crystal, space group, case, theory, remark, thermoelectric power (TEP) at 300 K with doping of 1e+18 per cubic centimetre [uV/K], thermoelectric power (TEP) at 300 K with doping of 1e+19 per cubic centimetre [uV/K], thermoelectric power (TEP) at 300 K with doping of 1e+20 per cubic centimetre [uV/K]
BeSb2Si, "I-42d, No. 122", free holes, r2SCAN with spin–orbit coupling, "The undoped crystal's own electrons and holes change the coefficient by 10 μV/K or more up to 10¹⁸ per cm³ at 600 K and up to 10¹⁹ at 900 K, and the second set's often at heavier doping and lower temperature too. Those values hang on the gap, and on giving electrons and holes the same relaxation time. r2SCAN usually makes a gap too narrow. HSE06 gives these bands a gap of 0.73 eV", 388, 201, 71